Calculations on cleavage through a sheet of N on Si sites in the (111) plane of Si in Fd-3m (1.95 N per nm² or 1 per 4 primitive cells of the plane, neutral cell, cut between atomic planes 2.36 Å apart) with r2SCAN meta-GGA (remark: not checked against measurements) yield a change in rigid work of separation per N atom relative to the pure crystal of -0.29 eV, a σ_max of the rigid traction–separation curve of 24.0 GPa and a relative change in peak traction with respect to the pure crystal of 7.7 %.
With r2SCAN+rVV10 on r2SCAN geometries, we obtain for cleavage fracture along a (101̄0) sheet of N_i defects in hexagonal AlN in P6₃mc (structure: wurtzite, N sheet density: 1.62 nm⁻² (1 per 4 primitive 2D cells), cell charge: 0, atomic plane spacing at the cut: 1.79 Å, outermost atoms: Al and N on each face) (remark: not checked against measurements) a change in rigid work of separation per N atom relative to the pure crystal of -0.03 eV, a rigid-block cohesive strength estimated at the separation of maximum traction in r2SCAN of 45.6 GPa and a relative change in peak traction compared with the pure crystal, estimated at the r2SCAN peak opening of 0.6 %.